| formula | symmetry | theory | result |
|---|---|---|---|
| ordered Sn0.25Ge0.125Si0.625 | P-42m | r2SCAN meta-GGA | C13 49.48 GPa; C33 129.3 GPa; C44 62.59 GPa; Voigt-Reuss-Hill Poisson ratio ν_VRH 0.220; Vickers hardness predicted by an empirical model 7.827 GPa; longitudinal wave velocity of the polycrystalline aggregate 6.059 km s⁻¹ |
| Ca1 Hg1 O1 S1 | P6_3mc | DFT-LDA | C13 55.68 GPa; C33 111.7 GPa; C44 12.52 GPa; Voigt-Reuss-Hill Poisson ratio ν_VRH 0.382; longitudinal wave velocity of the polycrystalline aggregate 4.000 km s⁻¹; transverse wave speed cT in a polycrystalline solid 1.746 km s⁻¹ |
| Hf1 N2 Nb1 | P-6m2 | DFT (PBE) | C13 99.14 GPa; C33 709.9 GPa; C44 131.9 GPa; Voigt-Reuss-Hill Poisson ratio ν_VRH 0.240; longitudinal wave velocity of the polycrystalline aggregate 6.779 km s⁻¹; transverse wave speed cT in a polycrystalline solid 3.963 km s⁻¹ |
| Be2 Cd1 Hg1 S4 | P3m1 | DFT (PBE) | C13 42.15 GPa; C33 166.3 GPa; C44 25.75 GPa; Voigt-Reuss-Hill Poisson ratio ν_VRH 0.310; longitudinal wave velocity of the polycrystalline aggregate 4.572 km s⁻¹; transverse wave speed cT in a polycrystalline solid 2.398 km s⁻¹ |